Computed values

We ran r²SCAN on a neutral missing C atom in Sc$_3$IrC$_4$ (Immm, orthorhombic) (C-rich) and found that its formation energy is 1.60 eV.
We ran r2SCAN+U on a neutral missing Ti atom in CrVO4-type titanium(III) phosphate (Ti-rich) and found that its formation energy is 6.73 eV.
When a neutral missing W atom in monoclinic wolframite-type copper tungstate (W-rich) is calculated with r²SCAN, the formation energy is 12.46 eV.
When a neutral La vacancy in La3Ni (Pnma) (site 8d at 0.16 0.07 0.68, La-rich) is calculated with r²SCAN, the formation energy is 1.68 eV.
When a neutral missing Sc atom in C-type scandium oxide (lattice site 24d, (x, y, z) = (0.29, 0, 0.25), μ_Sc at the Sc-rich limit) is calculated with r²SCAN, the formation energy is 13.57 eV.
When a neutral Ga vacancy in Ga8BiAs7 (F-43m) (site 16e at 0.13 0.13 0.13, Ga-rich) is calculated with r²SCAN, the formation energy is 2.08 eV.
When a neutral missing O atom in thortveitite-type indium germanate (Wyckoff position 2c at (0, 0, 0.5), O-rich limit) is calculated with r²SCAN, the formation energy is 3.11 eV.
When a neutral missing Ni atom in CeNi$_2$ (Fd$\bar{3}$m, cubic) (Ni-rich) is calculated with r²SCAN, the formation energy is 1.65 eV.
When a neutral missing Al atom in YIrAl (Pnma, orthorhombic) (Al-rich) is calculated with r²SCAN, the formation energy is 2.67 eV.
We ran r²SCAN on a neutral Ca vacancy in CaRh2B2 (Fddd) (Ca-rich) and found that its formation energy is 3.45 eV.
When a neutral missing F atom in Au$_3$F$_8$ (P2$_1$/c, monoclinic) (Wyckoff 4e, x = 0.18, y = 0.6, z = 0.36, fluorine-rich growth conditions) is calculated with r2SCAN+rVV10, the formation energy is 2.43 eV.
When a neutral missing Mg atom in wurtzite-derived Mg$_2$PN$_3$ (Mg-rich) is calculated with r²SCAN, the formation energy is 6.18 eV.